Calculated properties

alpha-quartz GeO₂, F substituting for O complexed with Si substituting for Ge, charge 0, spin 1/2, about C1 symmetry, nucleus: O with 2 Ge at 1.74 to 1.77 Å, 1.77 Å from the atom with the most spin by r2SCAN on HSE06 geometries (remark: this charge is never the stable one; in a test radical the isotropic part was over 25% off the all-electron value) => isotropic ¹⁷O hyperfine coupling a -88.0 MHz, axial ¹⁷O hyperfine coupling b (A∥ = a + 2b) -19.7 MHz